DFT results

According to r²SCAN, interfacial Sc in the Cu(111)/bcc-Ta(110) coincidence-lattice supercell (one solute per 0.78 nm² of interface, lattice-matched at 14:10 surface cells with a 10.2° twist, mismatch strain of 3.1% and -2.7% taken up by Ta) (remark: not checked against measurements; an idealized interface, with no sites tried inside the Ta) has a segregation energy from a substitutional site in bulk Cu (negative if bound) (most stable site) of -0.29 eV.

According to HISS, a missing nitrogen atom with 2 added fluorine atoms near the GaN(0001)/Al₂O₃ interface (0.9 Å deep in GaN, interface 2, N-face (000-1) GaN/Al₂O₃) (remark: one site in one model; includes a wider rearrangement of the stack; its depth differs with its charge; not checked against measurements) has a binding energy (positive if bound) relative to 2 free F atoms (charge +1 before and after) of 9.21 eV, a binding energy (positive if bound) relative to 2 free F atoms (Fermi level at mid-gap of GaN) of 9.21 eV and a binding energy (positive if bound) relative to 2 free F atoms (Fermi level at the CBM of GaN) of 9.05 eV.

According to DD-r²SCAN, As incorporated on the Si sublattice paired with the H interstitial (As_Si–Hᵢ) in 4H-SiC in #186 (hexagonal Si site, spin moment 0 μB in charge state +2 and 1 μB in charge state +1, metastable in charge state +1) (remark: one charge is never the lowest (negative U); the pair isn't bound at some charges; one vibration describes it poorly; such barriers missed their lab check, and real ones can be far lower) has a classical capture barrier from the configuration-coordinate curves (hole capture at charge +1) of 0.09 eV.

According to transition-state theory on HSE06-D3(BJ)//r²SCAN+rVV10, the etch step *Sn + *OH + HF(g) + HF(g) → *Sn-F + HF(g) + H2O(g) (HF turning OH into H2O, with a second HF as the proton's relay) on hydroxylated rutile SnO2(110), with 4.7 terminal OH and 4.7 bridging OH per nm² (1.29 nm² supercell) (remark: not checked against measurements; sensitive to the slab's thickness; the products lie above the transition state) has a log10 of the rate constant of crossing the barrier in s⁻¹ (from the adsorbed state, 25 °C) of -3.4, a log10 of the rate constant of crossing the barrier in s⁻¹ (from the adsorbed state, 250 °C) of 3.1 and a log10 of the rate constant of crossing the barrier in s⁻¹ (from the adsorbed state, 600 °C) of 6.4.

At the HSE06 level, C incorporated on the O sublattice paired with Ti incorporated on the Hf sublattice (C_O–Ti_Hf) in HfO₂ (hafnium oxide) in #29 (charge -1, spin 1/2, on the O site with 3 Hf at a mean 2.10 Å, about C1 symmetry, nucleus: O with 3 Hf at 2.04 to 2.13 Å, 2.92 Å from the atom with the most spin) (remark: this charge is never the stable one; the electron may be partly the host's own) shows a principal ¹⁷O hyperfine value (smallest in size) of -5.77 MHz, a principal ¹⁷O hyperfine value (middle in size) of -5.79 MHz, a principal ¹⁷O hyperfine value (largest in size) of -13.3 MHz and a core-polarization part of the isotropic ¹⁷O hyperfine coupling of 1.82 MHz.

At the HSE06 ΔSCF on r²SCAN+rVV10 geometries level, a surface Al atom (bonded to 3 N; 2.8 Å below the adsorbate-free surface's top heavy atom) beside intact adsorbed BF3 on clean AlN(10-10) (adsorbed at an areal density of 1.08/nm²) (remark: its lab check passed, but had no case like this; its calibration, in a metal, may not carry over; at best metastable, as a reacted form is lower; a bond of the surface opens) shows a core-level Al 2p3/2 binding energy (from the vacuum level of the adsorbate-free surface, calibrated to one measured line) of 78.55 eV.

At the HSE06 at r²SCAN's lattice level, P on N's site next to P on N's site in wurtzite GaN in P63mc (charge 0, Cs symmetry) shows a mean distance from P to 4 Ga neighbours (for the defect's P) of 2.201 Å.

According to r²SCAN, W in #223 (A15, tension ∥ [110], all other σ_ij = 0) has a Young's modulus (at small strain) of 332 GPa.

According to r²SCAN, an O atom (bonded to 2 In and 1 Ga; 2.75 Å from the defect) at an O vacancy (charge +2; the missing O was bonded to 1 In and 2 Ga; nearest metals Ga at 1.7 Å, In at 2.4 Å, Ga at 2.9 Å, Ga at 3.0 Å and In at 3.4 Å) in amorphous InGaZnO_x (In/Ga/Zn molar ratio 3/2/1) (remark: such values missed their lab check; a learned potential made the glass; includes a lasting rearrangement of the glass; the sign means little, as η is near 1) has a quadrupole coupling C_Q of ¹⁷O of -3.06 MHz and a field-gradient asymmetry η of 0.99.

According to PBEsol on r²SCAN geometries, Ca diffusing by the vacancy mechanism in Ta₂C (tantalum carbide) in #164 (Ta-site species + V_Ta pair, chemical-potential range cut off by elemental precipitation or spontaneous vacancies, stability against other compounds not imposed) (remark: the same calculation in r2SCAN missed its lab check; diffusion in real samples may be far faster) has an activation energy of diffusion with equilibrium vacancies (Ta-rich) of 8.46 eV and an activation energy of diffusion with equilibrium vacancies (C-rich) of 7.46 eV.

According to r²SCAN+rVV10//rev-vdW-DF2, the step MoF₆* + B* → MoF₅* + BF* on Mo(110) with a preadsorbed B coverage of 23.2 nm⁻² (1.12 nm² surface supercell) (remark: this method puts whole depositions too far uphill; a ligand has nearly left the adsorbed molecule) has a reaction energy (each species adsorbed separately) of -1.50 eV.

According to r²SCAN+rVV10 on rev-vdW-DF2 geometries, an ordered monolayer of the phosphonic acid C6H7O3P (R-PO(OH)2 → RPO3H* + ½ H2, R = phenyl) on clean ZrN(100) surface (remark: not checked against measurements; a small difference, which magnifies errors) has a reaction energy per added molecule (on going from 3.18 to 3.82 per nm², negative if favourable) of -4.8 eV and a reaction energy per added molecule (on going from 3.82 to 4.77 per nm², negative if favourable) of -4.5 eV.